Crystal; Space group; Theory; Result
YScGaN3 (yttrium scandium gallium nitride); P3m1; PET-OMAD-S (machine-learned potential); "shear modulus (Hill average) 71.77 GPa; Young's modulus (Hill average) 190.8 GPa; elastic constant C11 333.0 GPa; elastic constant C12 138.7 GPa; elastic constant C13 92.96 GPa; elastic constant C33 364.9 GPa"
Na2HF; P4/mmm; DFT-PBE; "shear modulus (Hill average) 23.61 GPa; Young's modulus (Hill average) 57.21 GPa; highest zone-centre vibration of the computed cell 817.0 cm⁻¹; Poisson's ratio (Hill average) 0.211; longitudinal speed of sound in a polycrystal 5.650 km/s; transverse speed of sound in a polycrystal 3.418 km/s"
Hf3TaC4 (hafnium tantalum carbide); Pm-3m; PET-OMAD-S (machine-learned potential); "shear modulus (Hill average) 171.6 GPa; Young's modulus (Hill average) 420.1 GPa; highest zone-centre vibration of the computed cell 593.6 cm⁻¹; energy of mixing from TaC and HfC in the Fm-3m structure -36.41 meV/atom; Poisson's ratio (Hill average) 0.224; longitudinal speed of sound in a polycrystal 6.003 km/s"
Ga3P2Sb; P3m1; PET-OMAD-S (machine-learned potential); "shear modulus (Hill average) 36.07 GPa; Young's modulus (Hill average) 91.55 GPa; elastic constant C11 116.7 GPa; elastic constant C12 42.40 GPa; elastic constant C13 34.59 GPa; elastic constant C33 138.5 GPa"